DFT results

When the (201) surface plane of AgSe2 (Pa-3, No. 205) is calculated with r2SCAN+rVV10, the E_surf is 0.55 J m-2.